Calculated properties

formula	symmetry	case	theory	defect formation enthalpy ΔH$_f$ [eV]
Ca$_5$SbP$_2$	I4/mcm, no. 140	neutral missing Ca atom ($\mathrm{v_{Ca}}$) (3-fold site), relative to the pure elements, supercell of 32 atoms	DFT (PBEsol)	2.02